DFT results

crystal & space group & case & theory & remark & result \\
\hline
wurtzite AlN doped with Ca on 18.8% of cation sites and charge-compensated by vacancies on 6.25% of the N sites & - & stress-free, one quasi-random Al39Ca9N45 cell & r2SCAN meta-GGA & the same calculation in HSE06 missed its lab check & computed bandgap (counting any defect levels) 1.06 eV \\
F_O defect in amorphous InGaZnO4 with a low mass density of 5.24 g cm⁻³ & - & at an O site originally bonded to Ga at 1.80 Å, Ga at 1.87 Å, Zn at 1.95 Å & HISS & a learned potential made the glass; not checked against measurements; one site in one model & ΔE_rxn of O vacancy filling (½F2 reference, charge 0 → +1, E_F = E_C, negative when favored) -4.28 eV; ΔE_rxn of O vacancy filling (½F2 reference, charge +2 → +1, E_F = E_C, negative when favored) -4.52 eV \\
CH2OH* → CHOH* + H* on Ru(10-11) & - & - & harmonic transition-state theory on RPBE//rev-vdW-DF2 & - & 200 °C forward rate constant, log10(k/s⁻¹) 10.4; 300 °C forward rate constant, log10(k/s⁻¹) 10.9; 400 °C forward rate constant, log10(k/s⁻¹) 11.2; log10(k_rev/s⁻¹) at 300 °C, per site at unit coverages 7.3 \\
the reaction Ni(CO)* → Ni* + CO* on Si-terminated NiSi2(111) & - & - & harmonic transition-state theory on r²SCAN+rVV10//rev-vdW-DF2 & the same calculation in rev-vdW-DF2 missed its lab check on barriers; no saddle was found on the path & 200 °C forward rate constant, log10(k/s⁻¹) -2.6; 300 °C forward rate constant, log10(k/s⁻¹) 0.3; 400 °C forward rate constant, log10(k/s⁻¹) 2.3; log10(k_rev/s⁻¹) at 300 °C, per site at unit coverages 11.9 \\
bare W(110) & - & Cl atom (bonded to 3 W of the surface) of the adsorbed product of the step MoO2Cl2 → MoO2Cl* + Cl*, coverage 0.88 per nm² & r²SCAN ΔSCF on r²SCAN+rVV10 geometries & not checked against measurements; the product may have lower forms & Cl 2p3/2 core-level shift (CLS) from Cl bound to Mo in gas-phase MoO2Cl2 after conversion to the vacuum scale by adding the adsorbate-free surface's work function -2.10 eV; initial-state Cl 2p3/2 chemical shift referenced to Mo-bonded Cl in the free MoO2Cl2 molecule, after adding the surface's pre-adsorption work function 0.80 eV; final-state relaxation contribution to the Cl 2p3/2 chemical shift from chlorine bonded to molybdenum in the free MoO2Cl2 molecule, vacuum-referenced by adding the adsorbate-free surface's work function -2.90 eV \\
adsorbed CO2 on TMS-capped α-cristobalite SiO2(101), 2.4 O-TMS/nm² and 2.4 OH/nm² & - & coverage 0.61 per nm², reacted: C2H3O2 (with CH3 from the surface, on Si) & rev-vdW-DF2//r²SCAN+rVV10 & not checked against measurements; one of several forms of this termination; other products may be lower & reactive adsorption energy relative to the gas-phase molecule (negative = exothermic) -1.04 eV \\
monoclinic HfO2 & P21/c, no. 14 & Fe_i center, charge +2, spin 2, about Ci symmetry, nucleus: O with 4 Hf at 2.17 to 2.24 Å, 3.09 Å from the atom with the most spin, mean of 2 alike & HSE06 hybrid DFT & - & oxygen-17 hyperfine interaction tensor eigenvalue closest to zero 0.32 MHz; ¹⁷O principal hyperfine coupling constant (middle by magnitude) 0.38 MHz; ¹⁷O HFC principal value A_ii (greatest in magnitude) -1.09 MHz; core correction A_1c to the ¹⁷O Fermi-contact hyperfine coupling 0.11 MHz \\
HfZrO4 & Pc & Sc on Hf's site next to interstitial H, polar orthorhombic phase, Hf and Zr in alternate (001) planes, charge 0, C1 symmetry, local vibrational mode: the highest of 3, mainly a stretch of O-H & r2SCAN meta-GGA & - & harmonic vibrational frequency 3618 cm⁻¹; harmonic vibrational frequency of the deuterated defect (H → D) 2630 cm⁻¹; harmonic wavenumber after ¹⁶O → ¹⁸O isotopic substitution of one oxygen atom 0.97 Å from the defect's hydrogen 3607 cm⁻¹ \\
Si & - & B_i center & r²SCAN with HSE06 band edges & a lower state may be missing; the guest may have taken a host atom's site & (+1/-1) thermodynamic transition level above the valence band edge 0.95 eV; (+1/-1) thermodynamic transition level below the conduction band edge 0.19 eV \\
Rh2Si & Pnma, no. 62 & (102) surface plane, outer planes as cut: Rh/Rh/Rh/Rh at depths of 0.0/0.1/0.3/0.7 Å, axes: 5.5 × 3.9 × 7.4 Å & RPBE//rev-vdW-DF2 & not checked against measurements & workfunction 4.39 eV \\
amorphous In-Ga-Zn oxide (In:Ga:Zn = 3:1:2) & - & O atom (bonded to 4 Zn; 3.40 Å from the defect) at an O vacancy (charge +2; the missing O was bonded to 2 In and 2 Zn; nearest metals Zn at 2.1 Å, In at 2.4 Å, In at 2.5 Å, Zn at 2.5 Å and In at 3.2 Å) & r2SCAN meta-GGA & such values missed their lab check; a learned potential made the glass & ¹⁷O C_Q -2.40 MHz; asymmetry parameter of the nuclear quadrupole interaction 0.84 \\
atomic Si adsorbed on Mo(110) precovered with 10.7 F per nm² & - & 1.12 nm² cell & rev-vdW-DF2 & this method missed its lab check on clean surfaces; the layer rearranges into a higher form than its reference, and a lower one may exist; the layer has a lower arrangement that the search missed & formation energy ΔE_f with respect to gaseous SiH4 and H2 -0.75 eV; change in adsorption energy relative to the clean surface (positive = weaker binding) 0.41 eV \\
clean Pt(111) & - & one impact of a neutral 14.3 eV Xe atom, incident at 45° from the normal, on a line that passes 1.09 Å from Pt at the top and 1.00 Å from Pt at the top, slab at 0 K, depths below the host's highest atom, negative above it & r²SCAN molecular dynamics & one trajectory, not a mean & potential energy gained by the system at time 1.3 fs -0.06 eV; potential energy gained by the system at time 16.5 fs -0.10 eV; potential energy gained by the system at time 30.6 fs -0.11 eV; potential energy gained by the system at time 44.8 fs 0.01 eV; potential energy gained by the system at time 59 fs 0.45 eV; potential energy gained by the system at time 73.7 fs 2.47 eV \\
aqueous acid–base equilibrium [Si(C6H5O2)(OH)3] ⇌ H⁺ + [Si(C6H4O2)(OH)3]⁻ & - & ligand, in any protonation state: catecholate & ωB97M-V/SMD//B3LYP-D4 with 12 explicit outer waters plus a DLPNO-CCSD(T) correction found without them & the same calculation in ωB97M-V/SMD missed its lab check; the method's mean absolute error on like measurements is 1.9 log units & pK_a at 25 °C 4.5 \\
zinc-blende Ge0.5Si0.5 & - & Ta_Ge center, ordered model, charge -1, 2 unpaired electrons, no free-carrier scattering, 1e20 defects/cm³ & PBEsol (partly with r²SCAN force constants) + T-matrix and Boltzmann transport & the same calculation in r2SCAN missed its lab check on dopants that give free carriers; leaves out scattering by the defect's spin or reorientation; from a small supercell, whose images affect the defect strongly; the real, disordered material conducts heat much less well & average defect scattering rate of 0.5 THz phonons from the force-constant difference alone 0.055 ns⁻¹; average defect scattering rate of 1 THz phonons from the force-constant difference alone 0.98 ns⁻¹; average defect scattering rate of 1.5 THz phonons from the force-constant difference alone 6.7 ns⁻¹; average defect scattering rate of 2 THz phonons from the force-constant difference alone 87 ns⁻¹; average defect scattering rate of 3 THz phonons from the force-constant difference alone 90 ns⁻¹; average defect scattering rate of 4 THz phonons from the force-constant difference alone 67 ns⁻¹ \\
gas-phase reaction [Nb(OH)5]2 → 2 Nb(OH)5 & - & - & a collision-limit estimate on ωB97M(2)//PBE0-D3(BJ) & not checked against measurements & maximum possible log10 k∞ at 200 °C, k∞ in s⁻¹ 5.8; maximum possible log10 k∞ at 300 °C, k∞ in s⁻¹ 8.5; maximum possible log10 k∞ at 400 °C, k∞ in s⁻¹ 10.5 \\
dissociation step *Ni(CO)3 → *Ni(CO)2 + *CO on the (110) facet of NiAl terminated by both Al and Ni & - & - & rev-vdW-DF2 & this method puts whole depositions too far uphill & energy of reaction with all species adsorbed separately -0.02 eV \\
wz-Ga0.75Sc0.25N with a cation-site Y concentration of 4.17% & - & stress-free, one quasi-random Ga34Sc12Y2N48 cell & r²SCAN+rVV10 & not checked against measurements & v_L along c at constant D 7.14 km s⁻¹ \\
the aqueous cleavage of the Ti-N bond of Ti(NH2)3-NHTi(NH2)3 (a cluster model of a nitrogen-rich nitride of Ti) by HF with H3O⁺ & - & 3 further explicit waters, etchant at 1 mol/L, its parts already together, a path on which the metal first binds the new group & LC-ωPBE-D3(BJ)/SMD//B3LYP-D4 & this method missed its lab check; the change with temperature is unreliable; the vibrations don't confirm a saddle; a lower path may exist; the metal has fewer neighbors than in many solids, so may react far more easily than its film; the metal may hold too few waters; ωB97M-V's barriers on metals are below measured ones; forms with a further bridge, which can be much lower, were left out & log10 of the per-bond transition state theory rate in s⁻¹ at 80 °C with 1 M preformed etchant complex -7.0 \\
gas-phase dissociation SnMe3Et → SnMe2Et + CH3 & - & - & B2GP-PLYP-D3(BJ)//ωB97X-D3(BJ) & not checked against measurements & dissociation energy at 0 K 2.92 eV \\
third transition state in the aqueous cleavage of the Si-Si bond of Si(SiH3)2(OH)-SiH3 (a cluster model of silicon) by water & - & 6 further explicit waters, in pure water, associative path; at this point: H transfer & ωB97M-V/SMD//B3LYP-D4 & - & central Si atomic charge (IAO) 1.05 e; IAO partial charge of the leaving silicon atom -0.04 e \\
tetragonal (P42/nmc) HfO2 with Ba on 3.12% of the cation sites and compensating vacancies on 1.56% of the O sites & - & clamped to the polar phase's (001) plane at -2% biaxial strain, in its own lowest orientation, one quasi-random Hf31BaO63 cell & r²SCAN+rVV10 & the tetragonal cell is distorted, and is tetragonal only on average & mean BEC of Ba 2.80 e; mean BEC of Hf 5.24 e; mean BEC of O -2.62 e \\
GaN & - & nearest-neighbor Si_Ga–Cd_Ga pair, net spin 1 μB at charge +1 and 0 μB at charge 0 & HSE06 hybrid DFT & such barriers missed their lab check, and real ones can be far lower & E_b,n (classical, CC diagram, q = +1 before capture) 2.46 eV; ΔE_b for hole capture, q = 0 (classical, from potential energy curves along the configuration coordinate) 0.05 eV \\
(2×2) phase of fcc-site O on Ir(111) at 1/4 ML coverage & - & F atom (bonded to Ir of the surface) of reacted CF (split into CO (with O from the slab, on Ir) and F (on Ir)), coverage 0.98 per nm² & RPBE ΔSCF on r²SCAN+rVV10 geometries & not checked against measurements; other products may be lower & F 1s core-level shift (CLS) from F bound to H in gas-phase HF after conversion to the vacuum scale by adding the adsorbate-free surface's work function -6.96 eV \\
La-substituted anatase TiO2 with 2 La on the Ti sublattice and 1 vacancy on the O sublattice per 24 f.u. & - & lowest arrangement found, stress-free, space group Pmm2, the ideal anatase cell's axes a ≤ b & DFT-LDA & the same calculation in r2SCAN+rVV10 missed its lab check; the anatase cell is partly reconstructed; the cell is polar, so this may be a frozen ferroelectric's response & wavenumber of the soft transverse optical phonon polarised along a 230 cm⁻¹; frequency of the soft mode polarized along b 39 cm⁻¹; c-axis soft-mode frequency 301 cm⁻¹; soft-mode share of the a-axis lattice permittivity 0.16; fraction of the b-axis ionic permittivity due to the soft mode 0.12; fraction of the c-axis ionic permittivity due to the soft mode 0.21 \\
gaseous PH2(NEtMe) & - & name: (ethylmethylamino)phosphine & ωB97M-V//ωB97X-D3(BJ) & - & ΔE_relax (cation, neutral geometry → cation geometry) -0.79 eV \\
surface reaction SiH3N(CH3)2_ad → SiH2N(CH3)2_ad + H_ad on Si-terminated MoSi2(112) (tetragonal phase) in the presence of 12.1 coadsorbed O per nm² & - & 1.24 nm² cell & RPBE//rev-vdW-DF2 & the surface itself rearranges; the layer has a lower arrangement that the search missed; may include a further rebuilding of the surface & E_a from the adsorbed reactant 1.07 eV \\
gas-phase DI process e⁻ + AlCl(NiPr2) → 2e⁻ + AlCl⁺ + NiPr2 & - & - & ωB97M-V//ωB97X-D3(BJ) & not checked against measurements & thermodynamic energy threshold E_thr at 0 K 10.93 eV \\
isolated Sb adatom on the bare TiN(100) surface & - & - & r²SCAN+rVV10 & this method missed its lab check on barriers; the program warned about an electronic state & adatom migration barrier for hopping in the most favourable direction 0.818 eV \\
TiRuP & P-62m, no. 189 & r2SCAN structure & PBEsol + Boltzmann transport with a constant mean free path & the same calculation in r2SCAN missed its lab check; a component's sign depends on the scattering that is assumed; so anisotropic that a polycrystal's value can lie far from the mean & low-field ordinary Hall constant at 295 K for a field applied along the a direction (positive if hole-like) 0.220 ×10⁻¹⁰ m³/C; R_H (ordinary, B → 0, B ∥ c, T = 295 K, negative if electron-like) 13.0 ×10⁻¹⁰ m³/C; 295 K ordinary Hall coeff. (low field, avg. over directions, − for electrons, + for holes) 4.49 ×10⁻¹⁰ m³/C \\
L21 CuAuZn2 & - & r2SCAN structure & r²SCAN + Boltzmann transport with a constant relaxation time & this method missed its lab check on Hall coefficients for a constant mean free path; the lattice has imaginary phonons at 295 K in one or more functionals & ordinary low-field Hall coefficient R_H at 295 K (negative for electrons) 0.411 ×10⁻¹⁰ m³/C \\
1H-MoS2 monolayer, free-standing, with two side-by-side S vacancies in the upper S plane and one Al atom & - & - & HSE06+rVV10 on r²SCAN+rVV10 geometries & the same calculation in r2SCAN+rVV10 missed its lab check & binding energy at the most stable site, relative to the free atom (positive = bound) 3.16 eV; transition-state energy relative to the isolated atom, for passage through the sheet -0.50 eV; ΔE at the most stable site, relative to an adatom on the defect-free sheet -1.48 eV; energy relative to an adatom on the pristine sheet at the transition state for passing through 1.18 eV \\